DFT results

When gaseous CoCl2(NCMe) (NCMe: acetonitrile) is calculated with PBE0-D3(BJ), the energy of the broken-symmetry doublet relative to the quartet is 80.3 kJ/mol.

We ran optB88-vdW//rev-vdW-DF2 on dissociation of adsorbed HCl into Cl* and H* on Ir(111) at a Cl precoverage of 6.8 nm⁻² (surface cell area 1.03 nm²) (remark: the same calculation in rev-vdW-DF2 missed its lab check on clean surfaces' barriers; an adsorbed state may be short-lived) and found that its activation barrier from the adsorbed reactant is 0.09 eV.

We ran HSE06 on amorphous In2O3 with one O atom replaced by N (O position with first-shell In at 2.07, 2.08, 2.14 Å in the undefected host, EF at the CB minimum, (1/2)N2 and (1/2)O2 as energy references) (remark: a learned potential made the glass; not checked against measurements, and a related check on crystals missed; a single hole may be bound too weakly; one site in one model) and found that its formation energy (charge 0) is 4.58 eV.

When the splitting of adsorbed Al(N(CH3)2)2F into surface-bound Al(N(CH3)2)2 and one fluorine adatom on the aluminum-terminated (110) face of Al3Ta is calculated with optB88-vdW//rev-vdW-DF2 (remark: this method puts whole depositions too far uphill), the reaction energy (each species adsorbed separately) is 0.81 eV.

We ran binary-encounter-Bethe (BEB) theory on Hartree-Fock orbitals with an ωB97M-V threshold on gaseous Zr(vinyl)Cl3 (name: trichloro(vinyl)zirconium) (remark: not checked against measurements; Hartree-Fock's electronic state may differ from DFT's) and found that its total electron-impact ionization cross section at 100 eV is 16.6 Å², its total electron-impact ionization cross section at 200 eV is 13.0 Å², its total electron-impact ionization cross section at 500 eV is 7.58 Å² and its total electron-impact ionization cross section at 1000 eV is 4.57 Å².

We ran PBEsol ΔSCF on r2SCAN+rVV10 geometries on a Si atom (bonded to N and 3 C; one of 2 alike) of intact adsorbed SiMe3(NHSiMe3) on Ru(0001) slab with an ordered (2×2) overlayer of O adatoms in threefold hcp positions (¼ monolayer) (0.99 nm⁻² coverage) (remark: not checked against measurements; the hole is probably overscreened in this small cell) and found that its core-level Si 2p3/2 binding-energy shift (relative to Si bonded to N and 3 C in gaseous SiMe3(NHSiMe3), after adding the adsorbate-free surface's work function) is -0.15 eV.

We ran r2SCAN on magnesium oxide (Fm-3m) (under uniaxial tension along [111], all other stress components relaxed) and found that its strain energy (at 15% tensile strain) is 217.0 meV/atom.

We ran r2SCAN ΔSCF on HSE06 geometries on an Al atom (bonded to 4 O at 1.74 to 1.75 Å; 5.6 Å into the amorphous Al2O3 from the interface) in a stack of a-HfO2/a-Al2O3 stack (remark: atoms' shifts narrowly missed their lab check; one small model of the interface; the frozen core made Al's shifts 12% off in test molecules) and found that its core-level Al 2p binding-energy shift (relative to the mean line inside the amorphous Al2O3) is -0.28 eV.